{"formula": "wurtzite GaN", "sg": "No. 186", "case": "N interstitial adjacent to the H interstitial, charge +1, spin 1/2, about C1 symmetry, nucleus: Ga with 4 N at 1.89 to 1.99 Å, 2.73 Å from the atom with the most spin", "xc": "DD-PBE0 on HSE06 geometries", "quadrupole coupling eQVzz/h of ⁶⁹Ga [MHz]": 49.6, "net spin on the atom (in its Voronoi cell) [electrons]": 0.022}